HSE06 on r2SCAN geometries gives an O atom (bonded to 1 In, 1 Ga and 1 Zn at 1.82 to 2.17 Å) (the lower in coupling of 2 such) in amorphous phase of In-Ga-Zn-O with 5:1:3 cation stoichiometry (non-defective cell, melt-quench realization 6) (remark: such values missed their lab check; a learned potential made the glass) a ¹⁷O C_Q of 5.63 MHz.
HSE06 on r2SCAN geometries gives an O atom (bonded to 4 In at 2.13 to 2.29 Å) (the lower in coupling of 2 such) in amorphous In2O3 (defect-free, quenched sample 7) (remark: such values missed their lab check; a learned potential made the glass) a ¹⁷O C_Q of -2.02 MHz.
LAK on r2SCAN geometries gives an O atom (bonded to 1 In and 3 Zn; 2.35 Å from the defect) at an O vacancy with one H 2.1 Å away (charge -1; as H on metal; the missing O was bonded to 2 In and 2 Zn; the metals nearest to the vacant site are Zn at 1.7 Å, In at 2.0 Å, Zn at 2.3 Å, In at 2.6 Å and Zn at 2.6 Å) in amorphous In-Zn oxide (In:Zn = 1:3) (remark: such values missed their lab check; a learned potential made the glass; it may ionize in a larger cell; metals trap two of the electrons, and in HSE06 such forms are almost never as stable as charge +1) a ¹⁷O C_Q of 2.23 MHz.
HSE06 on r2SCAN geometries gives an O atom (bonded to 4 In; 3.57 Å from the defect) at an O vacancy holding one H (charge +1; as H on metal; the missing O was bonded to 2 In and 2 Ga; nearest metals Ga at 1.8 Å, In at 2.2 Å, Ga at 2.3 Å, In at 2.4 Å and Ga at 3.4 Å) in amorphous In-Ga-O with In:Ga = 2:1 (remark: such values missed their lab check; a learned potential made the glass; the structure isn't a minimum in HSE06) a ¹⁷O C_Q of -2.92 MHz.
HSE06 on r2SCAN geometries predicts that an O atom (bonded to 2 In and 2 Zn; 2.86 Å from the defect) at an O vacancy with one H 2.1 Å away (charge -1; as H on metal; the missing O was bonded to 2 In, 1 Ga and 1 Zn; the metals nearest to the vacant site are In at 1.3 Å, In at 2.1 Å, Ga at 2.3 Å, Zn at 2.7 Å and Ga at 3.4 Å) in amorphous InGaZnO4 (cooled at 3 K/ps) (remark: such values missed their lab check; a learned potential made the glass; metals trap two of the electrons, and in HSE06 such forms are almost never as stable as charge +1) has a ¹⁷O C_Q of 3.31 MHz.
r2SCAN predicts that an O atom (bonded to 3 Ga at 1.83 to 1.94 Å) in amorphous phase of In-Ga-Zn-O with 1:4:1 cation stoichiometry (non-defective cell, melt-quench realization 6) (remark: such values missed their lab check; a learned potential made the glass) has a ¹⁷O C_Q of 5.68 MHz and a ηQ of 0.13.
HSE06 on r2SCAN geometries gives an O atom (bonded to 3 Ga at 1.90 to 1.92 Å) in amorphous Ga2O3 (a-Ga2O3) (non-defective cell, melt-quench realization 8) (remark: such values missed their lab check; a learned potential made the glass) a ¹⁷O C_Q of 6.23 MHz.
r2SCAN gives an O atom (bonded to 1 In and 2 Ga at 1.85 to 2.20 Å) in amorphous phase of In-Ga-Zn-O with 2:1:1 cation stoichiometry (non-defective cell, melt-quench realization 8) (remark: such values missed their lab check; a learned potential made the glass) a ¹⁷O C_Q of 5.75 MHz and a ηQ of 0.76.